Calculated properties

Formula, Space group, System, Theory, Result
InAlPAs, #25, uniaxial [001] strain of -1.5%, DFT (r2SCAN), volume per atom 24.1 Å3/atom
FeRh3Al2, #123, -, hybrid DFT (HSE06), bulk modulus K 216 GPa